DFT results

HSE06 run on ZnCd₂SeTe₂ (1 0 0) (I4̄m2, tetragonal), 4.4 Å film finished: mean distance to the nearest neighbour = 2.591 Å, distance between the film's outermost nuclei = 2.878 Å, shortest distance between two atoms = 2.568 Å
r2SCAN run on Pt5NiGeSi2 (Amm2), (010) surface, 11.5 Å film finished: mean distance to the nearest neighbour = 2.369 Å, distance between the film's outermost nuclei = 9.764 Å, shortest distance between two atoms = 2.285 Å
HSE06 run on Pb₂MgS₃ (0 0 1) (Immm, orthorhombic), 12.2 Å film finished: mean distance to the nearest neighbour = 2.685 Å, distance between the film's outermost nuclei = 10.13 Å, shortest distance between two atoms = 2.459 Å
r2SCAN run on SnAu₂Sr₃ (1 0 1) (P4/mmm, tetragonal), 7.2 Å film finished: mean distance to the nearest neighbour = 3.105 Å, distance between the film's outermost nuclei = 6.301 Å, shortest distance between two atoms = 2.919 Å
r2SCAN run on CuAgYLa (1 1 0) (F4̄3m, cubic), 5.1 Å film finished: mean distance to the nearest neighbour = 2.822 Å, distance between the film's outermost nuclei = 3.217 Å, shortest distance between two atoms = 2.767 Å
PBEsol run on PdTa₈, (100)-oriented film, about 10 Å thick, with V for the outermost Ta finished: mean distance to the nearest neighbour = 2.701 Å, height between the outermost atoms = 7.436 Å, distance from a replaced site to the nearest atom of the rest of the film = 2.625 Å
PBEsol run on TiCsSeS₂ (1 1 0) (P1̄, triclinic), 13.7 Å film finished: mean distance to the nearest neighbour = 2.513 Å, distance between the film's outermost nuclei = 12.90 Å, shortest distance between two atoms = 2.131 Å
r2SCAN run on beta-SnLi (0 0 1) (I4₁/amd, tetragonal), 4.3 Å film finished: mean distance to the nearest neighbour = 2.970 Å, distance between the film's outermost nuclei = 2.302 Å, shortest distance between two atoms = 2.897 Å
PBEsol run on Ni3In (P63/mmc), (10-10) surface, 9.1 Å film finished: mean distance to the nearest neighbour = 2.456 Å, distance between the film's outermost nuclei = 7.721 Å, shortest distance between two atoms = 2.338 Å
r2SCAN run on PdRh₂Ru (1 1 0) (P4/mmm, tetragonal), 3.8 Å film finished: mean distance to the nearest neighbour = 2.539 Å, distance between the film's outermost nuclei = 1.975 Å, shortest distance between two atoms = 2.426 Å
r2SCAN run on Zn₄AgNi (1 0 0) (C2/m, monoclinic), 17.2 Å film finished: mean distance to the nearest neighbour = 2.512 Å, distance between the film's outermost nuclei = 15.56 Å, shortest distance between two atoms = 2.428 Å
PBEsol run on In₂ZnPdPt₂Hf₃, (010)-oriented film, about 13 Å thick ({10-10} on the underlying hexagonal axes), with Al for the outermost In finished: mean distance to the nearest neighbour = 2.646 Å, height between the outermost atoms = 10.91 Å, distance from a replaced site to the nearest atom of the rest of the film = 2.584 Å
r2SCAN run on Hf3Si2 (P4/mbm), (100) surface, 7.0 Å film finished: mean distance to the nearest neighbour = 2.605 Å, distance between the film's outermost nuclei = 5.644 Å, shortest distance between two atoms = 2.416 Å
HSE06 run on Pb₅S₃Se₂ (1 1 0) (I4/mmm, tetragonal), 9.0 Å film finished: mean distance to the nearest neighbour = 2.914 Å, distance between the film's outermost nuclei = 6.010 Å, shortest distance between two atoms = 2.851 Å
HSE06+D3 run on Sb₂SeTe₂ (P2₁/m, monoclinic), 2D sheet, 3 layers finished: mean distance to the nearest neighbour = 2.827 Å, height between the outermost atoms = 27.92 Å, mean spacing of the layers = 10.19 Å
r2SCAN run on MgSc2Ge2 (P4/mbm), (100) surface, 13.9 Å film finished: mean distance to the nearest neighbour = 2.656 Å, distance between the film's outermost nuclei = 12.58 Å, shortest distance between two atoms = 2.485 Å
r2SCAN run on Ga₂Ca₂Sr (1 0 0) (I4/mmm, tetragonal), 14.5 Å film finished: mean distance to the nearest neighbour = 2.891 Å, distance between the film's outermost nuclei = 12.80 Å, shortest distance between two atoms = 2.337 Å
PBEsol run on VCrRbCl₆, (112̄0)-oriented film, about 9 Å thick, with Br for the outermost Cl finished: mean distance to the nearest neighbour = 2.456 Å, height between the outermost atoms = 9.201 Å, distance from a replaced site to the nearest atom of the rest of the film = 2.393 Å
PBEsol run on InSnBr3 (R-3), (10-10) surface, 8.9 Å film finished: mean distance to the nearest neighbour = 2.799 Å, distance between the film's outermost nuclei = 7.790 Å, shortest distance between two atoms = 2.658 Å
HSE06 run on MgNaRbO₂ (0 0 1) (C2/c, monoclinic), 6.9 Å film finished: mean distance to the nearest neighbour = 2.152 Å, distance between the film's outermost nuclei = 5.686 Å, shortest distance between two atoms = 1.851 Å
r2SCAN run on CaYPt4In2 (P-6m2), (11-20) surface, 4.5 Å film finished: mean distance to the nearest neighbour = 2.742 Å, distance between the film's outermost nuclei = 2.615 Å, shortest distance between two atoms = 2.703 Å
r²SCAN+D3(BJ) run on AgS2 (Fmmm), sheet, 2 layers finished: mean distance to the nearest neighbour = 2.200 Å, height between the outermost atoms = 9.948 Å, mean spacing of the layers = 6.495 Å
r2SCAN run on HfZr3NbN5 (I4mm), (110) surface, 4.5 Å film finished: mean distance to the nearest neighbour = 2.202 Å, distance between the film's outermost nuclei = 2.497 Å, shortest distance between two atoms = 2.102 Å
PBEsol run on MoCrCN (112̄0) (P3m1, trigonal), 7.0 Å film finished: mean distance to the nearest neighbour = 1.952 Å, distance between the film's outermost nuclei = 5.486 Å, shortest distance between two atoms = 1.858 Å
PBEsol run on PdRhFe (1 1 0) (P4/nmm, tetragonal), 5.7 Å film finished: mean distance to the nearest neighbour = 2.520 Å, distance between the film's outermost nuclei = 3.922 Å, shortest distance between two atoms = 2.457 Å
r2SCAN run on RhAsS (1 0 0) (Pmn2₁, orthorhombic), 9.1 Å film finished: mean distance to the nearest neighbour = 2.289 Å, distance between the film's outermost nuclei = 7.508 Å, shortest distance between two atoms = 2.228 Å
r2SCAN run on Ga₄Au₂Sc₃ (0 0 1) (C2/m, monoclinic), 7.3 Å film finished: mean distance to the nearest neighbour = 2.674 Å, distance between the film's outermost nuclei = 5.556 Å, shortest distance between two atoms = 2.576 Å
PBEsol run on MnAl3, (100) film, about 9 Å thick, with Zn for the outermost Al finished: mean distance to the nearest neighbour = 2.394 Å, height between the outermost atoms = 7.889 Å, distance from a replaced site to the nearest atom of the rest of the film = 2.466 Å
r2SCAN run on NiIr₄ (101̄1) (R3̄m, rhombohedral), 4.6 Å film finished: mean distance to the nearest neighbour = 2.502 Å, distance between the film's outermost nuclei = 4.034 Å, shortest distance between two atoms = 2.465 Å
HSE06 run on Al₂Si₂O₇ (0 1 0) (P2₁/c, monoclinic), 9.3 Å film finished: mean distance to the nearest neighbour = 1.659 Å, distance between the film's outermost nuclei = 8.462 Å, shortest distance between two atoms = 1.568 Å
r2SCAN run on PbYbLi (112̄0) (P6̄m2, hexagonal), 4.8 Å film finished: mean distance to the nearest neighbour = 2.929 Å, distance between the film's outermost nuclei = 3.416 Å, shortest distance between two atoms = 2.814 Å
PBEsol run on MoNbCr₂N₄ (112̄0) (P3m1, trigonal), 5.6 Å film (remark: doubtful) finished: mean distance to the nearest neighbour = 1.965 Å, distance between the film's outermost nuclei = 4.157 Å, shortest distance between two atoms = 1.878 Å